Calculated properties

HSE gives MgK$_{2}$ZnH$_{5}$F in I4mm, tetragonal a formation energy of -0.66 eV/atom. r²SCAN+rVV10 gives CaLa$_{2}$Ir in R$\bar{3}$m, rhombohedral (remark: doubtful: it includes the strain energy of another functional's geometry) a formation energy of -0.46 eV/atom. r²SCAN predicts that CdB$_{2}$GeO$_{6}$ in R$\bar{3}$, rhombohedral has a formation energy of -2.14 eV/atom. PBEsol+D3 predicts that ZnIn$_{3}$AsS$_{4}$ in P1, triclinic has a formation energy of -0.62 eV/atom. HSE06+D3(BJ) gives In2Ga2Se3Te in Cm a formation energy of -0.55 eV/atom. PET-OMat-S (machine-learned potential) predicts that Ga4SiGeTe2 in I-4 has a formation energy of -0.17 eV/atom. GGA-PBEsol predicts that K$_{2}$CuAuO$_{4}$ in Amm2, orthorhombic has a formation energy of -0.93 eV/atom. r²SCAN+D3(BJ) gives AgNa$_{2}$LaI$_{6}$ in R3, rhombohedral (remark: doubtful: it includes the strain energy of another functional's geometry) a formation energy of -1.53 eV/atom. GGA-PBEsol gives Sr$_{3}$Bi$_{2}$ (tristrontium dibismuthide) in R$\bar{3}$, rhombohedral a formation energy of -0.94 eV/atom. GGA-PBEsol gives Nb$_{3}$Ge (niobium-germanium) in Pm$\bar{3}$m, cubic a formation energy of -0.24 eV/atom. HSE predicts that Na4AgI5 in Immm has a formation energy of -1.25 eV/atom. MACE-MPA-0 (machine-learned potential) predicts that V4NiGaC2 in P-6m2 has a formation energy of -0.41 eV/atom.